Simulation summary

[HSE06] bixbyite Y2O3, F–vacancy defect pair (F_{O}–V_{O}), charge 0, spin 1/2, about C1 symmetry, nucleus: Y with 5 O at 2.27 to 2.32 Å, 4.05 Å from the atom with the most spin (remark: hardly checked against measurements for such a metal; the orbital term is left out, and may be large; the isotropic part lacks core polarization): yttrium-89 principal hyperfine coupling closest to zero = -38.5 MHz, intermediate-magnitude principal value of the ⁸⁹Y hyperfine tensor = -40.2 MHz, ⁸⁹Y HFC principal value (largest in magnitude) = -46.6 MHz